Calculated properties

K18BiP5 (Cm) by r2SCAN+rVV10 -> theoretical density 2.06 g/cc, decomposition energy ΔEd (compound minus competing phases) 9 meV/atom, energy of cohesion 1.92 eV atom⁻¹
Fe4O5 (Cmcm) by r2SCAN+U -> enthalpy of formation -1.54 eV atom⁻¹
LiVPO4 (Pnma) by r2SCAN+U -> theoretical density 3.48 g/cc, decomposition energy ΔEd (compound minus competing phases) 14 meV/atom
Ba3Sc4O9 (R-3) by HSE06 hybrid DFT -> enthalpy of formation -3.35 eV atom⁻¹
Au2RuSe3 (Pm) by r2SCAN+rVV10 -> net magnetic moment μ 0.01 μB per atom
TiW3Mn4 (Im-3m) by r2SCAN meta-GGA -> net magnetic moment μ 0.00 μB per atom
Bi2FeO5 (P21) by r2SCAN+U+rVV10 -> theoretical density 8.53 g/cc, D(EF) 0.245 per eV per atom
Ga(CO3)F (P-1) by r2SCAN+rVV10 -> calculated energy band gap 4.84 eV